{"compound": "methylated amorphous SiO₂ with 2.8 Si-CH₃/nm² and 1.4 OH/nm² (model of SiOCH)", "system": "reaction O-H* + BuCHCH2 → O-(BuCHCH2·H)* (BuCHCH2 = 1-hexene), 10 Pa gas pressure, 1.45 nm² cell", "method": "transition-state theory on optB88-vdW//r2SCAN+rVV10", "remark": "r2SCAN+rVV10 missed its lab check on sticking probabilities; one patch of a glass that a learned potential made; the slab may have a lower form", "Arrhenius activation energy of the reaction from the adsorbed state (250 °C) [eV]": 1.65, "log10 of the rate constant of the reaction from the adsorbed state in s⁻¹ (250 °C)": -4.3, "log10 of the reverse rate constant in s⁻¹ (250 °C)": -5.7, "log10 of the reaction probability per collision (250 °C)": -14.1}